When cubic CaGaInLa in F-43m is calculated with r2SCAN, the phonon-limited resistivity at 300 K is 42.1 μΩ cm.